Calculated properties

Compound & Space group & Case & Functional & Remark & ΔE$_f$ [eV/atom] & lab value \\
\hline
hexagonal digallium trisulfide & - & - & SCAN & doubtful: it includes the strain energy of another functional's geometry & -0.78 & Ga2S3 (Cc): formation enthalpy = -516.3 kJ/mol (298 K) \\
HfTa$_4$Si$_3$ & I4/mcm, No. 140 & - & OFR2 & doubtful: it includes the strain energy of another functional's geometry & -0.53 & - \\
TiAuAl & I4mm, No. 107 & - & rVV10+SOC & doubtful: it includes the strain energy of another functional's geometry & -0.42 & - \\
Cs$_2$RbI$_3$Br$_6$ & C2/m, No. 12 & - & r2SCAN+D3(BJ) & doubtful: it includes the strain energy of another functional's geometry & -1.35 & - \\
KRhSe$_2$ & R$\bar{3}$m, No. 166 & - & r2SCAN meta-GGA & - & -0.87 & - \\
FePt$_5$Zn$_4$ & P4/mmm, No. 123 & - & MACE-MPA-0 (machine-learned potential) & - & -0.50 & - \\
Ti$_2$Pt$_2$InSb & I$\bar{4}$2d, No. 122 & - & BLYP & doubtful: it includes the strain energy of another functional's geometry & -0.73 & - \\
NiCuF$_6$ & R$\bar{3}$, No. 148 & - & r2SCAN+rVV10 & doubtful: it includes the strain energy of another functional's geometry & -1.82 & - \\
TaMoS$_3$Se & Pmc2$_1$, No. 26 & two-dimensional crystal, 1 monolayer & r2SCAN+D3(BJ) & - & -1.00 & - \\
ZrTi$_3$Te$_8$ & R$\bar{3}$m, No. 166 & two-dimensional crystal, 1 monolayer & r2SCAN+D3(BJ) & - & -0.76 & - \\
Ru$_2$Co$_3$Cu$_5$ & P$\bar{6}$m2, No. 187 & - & r2SCAN meta-GGA & doubtful: it includes the strain energy of another functional's geometry & 0.14 & - \\
Cs$_2$Rb$_2$Na$_8$AsP$_3$ & Fmm2, No. 42 & - & r2SCAN+D3(BJ) & doubtful: it includes the strain energy of another functional's geometry & -0.45 & - \\
Ba3La3AsP2Se3 & Cm & - & r2SCAN meta-GGA & - & -2.02 & - \\
Cd2OS & Cm & - & MACE-MPA-0 (machine-learned potential) & - & -0.85 & - \\
InGa$_4$P$_4$Sb & Imm2, No. 44 & - & DFT (PBEsol) & - & -0.27 & - \\
Na$_2$PdCl$_6$ (disodium hexachloropalladate) & R$\bar{3}$, No. 148 & - & r2SCAN+D3(BJ) & - & -1.31 & - \\
Ag$_5$Cu$_4$ & R3, No. 146 & - & r2SCAN+SOC & doubtful: it includes the strain energy of another functional's geometry & 0.12 & - \\
Zn$_2$CdHgTe$_4$ & I$\bar{4}$2m, No. 121 & - & DFT (PBEsol) & - & -0.32 & - \\
Mg$_2$Al$_3$GaO$_8$ & R$\bar{3}$m, No. 166 & - & SevenNet-l3i5 (machine-learned potential) & - & -2.76 & - \\
Sn$_3$As$_2$S$_6$ & P$\bar{3}$, No. 147 & - & MACE-MPA-0 (machine-learned potential) & - & -0.25 & - \\
BaTa$_2$Se$_6$ & C2/m, No. 12 & - & r2SCAN meta-GGA & - & -1.08 & - \\
MgCd2Sc6In3 & C2/m & - & PET-MAD-S 1.6 (machine-learned potential) & - & -0.41 & - \\
PdSnF$_6$ & P$\bar{3}$1c, No. 163 & - & DFT (PBEsol) & - & -1.85 & - \\
Sc$_2$PBi & R3m, No. 160 & - & HSE06 hybrid DFT & doubtful: it includes the strain energy of another functional's geometry & -1.15 & - \\
Nb$_8$Ir & Fmmm, No. 69 & - & PET-OMAD-S (machine-learned potential) & - & -0.16 & - \\
Li$_2$IrBr$_6$ & P$\bar{3}$1m, No. 162 & - & rVV10 & - & -1.09 & - \\
RuCo2Cu & R3m & - & MS1 & doubtful: it includes the strain energy of another functional's geometry & 0.11 & - \\
SrMg$_3$ZnO$_5$ & Cm, No. 8 & - & DFT (PBEsol) & - & -2.43 & - \\
Y$_3$Rh$_2$Sn & P4/mmm, No. 123 & - & PET-OMAD-S (machine-learned potential) & - & -0.79 & - \\
Mg4Co3IrSn4 & I-42m & - & r2SCAN meta-GGA & doubtful: the cell isn't fully relaxed & -0.12 & - \\
BaPbCu2Te4 & Imma & - & MACE-MPA-0 (machine-learned potential) & - & -0.56 & - \\
La$_2$IrPd & Fm$\bar{3}$m, No. 225 & - & r2SCAN-L & doubtful: it includes the strain energy of another functional's geometry & -0.78 & - \\